DFT results

According to HSE, MgZrF<sub>6</sub> (R-3) has a computed VBM–CBM gap of 9.35 eV.

According to r²SCAN+rVV10, CsLa2I4Br (I4/mcm) (no spin) has a mean atomic volume of 38.1 Å³/atom.

According to r²SCAN, BiThOF<sub>5</sub> (P2<sub>1</sub>/m) has an ε<sub>elec</sub> from r2SCAN of 2.94.

At the r²SCAN level, Heusler Au<sub>2</sub>MnAl shows a net spin moment of 1.03 Bohr magnetons per atom. Experiment gives it a saturation moment per atom of 0.775 μB.